Q: What does r²SCAN+rVV10 give for PbBrI [P21/m] (+1% biaxial strain in the (100) plane)?
A: The longest center-to-vertex distance in the Pb coordination polyhedron is 3.232 angstrom and the strain perpendicular to the (100) plane is -1.130 %.

Task: estimate the DFT-r2SCAN result for PbSn2ZnS4 [Cm] ((100)-plane biaxial strain: +1.5%).
Answer: longest center-to-vertex distance in the Pb coordination polyhedron 3.370 angstrom and strain perpendicular to the (100) plane -1.625 %

Q: What does DFT-r2SCAN give for Pb3Ge5 [Amm2] ((010)-plane biaxial strain: +0.75%)?
A: The longest center-to-vertex distance in the Pb coordination polyhedron is 2.902 angstrom and the strain perpendicular to the (010) plane is -0.586 %.

Task: estimate the DFT-r2SCAN result for cotunnite (PbCl2) (at 8 GPa).
Answer: longest center-to-vertex distance in the Pb coordination polyhedron 2.966 angstrom and volumetric change -15.18 %

Task: estimate the r²SCAN+rVV10 result for Pb3CdSSe3 [Imm2] ((001)-plane biaxial strain: +1%).
Answer: longest center-to-vertex distance in the Pb coordination polyhedron 3.064 angstrom and strain perpendicular to the (001) plane -0.508 %

Q: What does DFT-r2SCAN give for Pb2O3 [P21/c] (at 16 GPa)?
A: The longest center-to-vertex distance in the Pb coordination polyhedron is 2.760 angstrom and the volumetric change is -12.20 %.

Task: estimate the DFT-r2SCAN result for ordered PbGe0.25Sn0.75 [Cmm2] (ε_[001] = +3.6%, uniaxial).
Answer: longest center-to-vertex distance in the Pb coordination polyhedron 2.996 angstrom and average Poisson strain -1.260 %